Simulation summary

According to r2SCAN with semicore states, an O atom (bonded to 2 In, 1 Ga and 1 Zn at 2.08 to 2.33 Å) in amorphous InGaZnO4 of low density (5.24 g/cm³) (defect-free, quenched sample 1) (remark: such values missed their lab check; a learned potential made the glass) has a ¹⁷O NMR quadrupolar coupling parameter C_Q of -3.15 MHz.